Computed values

compound & space group & case & method & remark & result \\
\hline
Al$_3$Os$_2$ & I4/mmm, no. 139 & freestanding 1.34-nm-diameter nanowire oriented along the [100] direction, 32-atom Al$_{19}$Os$_{13}$ repeat unit & RPBE on rescaled r²SCAN geometries & functionals differ widely on its moments; its moments gain little, and may vanish with more k-points & electronic density of states at the Fermi energy, N(E$_F$) 0.589 states/(eV atom) \\
NiSi & Pnma, no. 62 & isolated 1.28 nm thick (100) slab, slab of 20 atomic layers cleaved to leave Si 0.87 Å above the underlying Ni plane on each face, upper face carrying an ordered array of 5.4 H adatoms per nm² & RPBE on rescaled r²SCAN geometries & - & DOS at E$_F$ per conductor atom 0.296 states/(eV atom) \\